## PbZn3Se4 (space group P-43m)
GGA-PBEsol results
lowest optical phonon at the zone centre (negative if imaginary): 39.48 cm⁻¹

## Ir6Zn3ZrAl2 (space group Immm), (100)-plane biaxial strain: +1.5%
PET-OMat-S (machine-learned potential) results
lowest optical phonon at the zone centre (negative if imaginary): 79.32 cm⁻¹

## Ti4RhAg (space group P4/mmm)
MACE-MPA-0 (machine-learned potential) results
lowest optical phonon at the zone centre (negative if imaginary): 88.49 cm⁻¹

## VNi (space group Cmmm), fixed VRh cell
HISS results
lowest optical phonon at the zone centre (negative if imaginary): -181.4 cm⁻¹

## C2HgN2S2 (space group P21/c)
r2SCAN+D3(BJ) results
lowest optical phonon at the zone centre (negative if imaginary): 20.42 cm⁻¹

## ordered Hf0.5Ti1.5MoPt (space group I4mm), +2.4% (110) biaxial strain, out-of-plane dimension fixed
GGA-PBEsol results
lowest optical phonon at the zone centre (negative if imaginary): 60.35 cm⁻¹

## WF5 (space group C2/c), (001)-plane biaxial strain: +2.4%
r2SCAN+rVV10 results
lowest optical phonon at the zone centre (negative if imaginary): 64.30 cm⁻¹

## Cu3Ni3Sn2 (space group Fmmm), +3% (100) biaxial strain, out-of-plane dimension fixed
r²SCAN results
lowest optical phonon at the zone centre (negative if imaginary): 40.02 cm⁻¹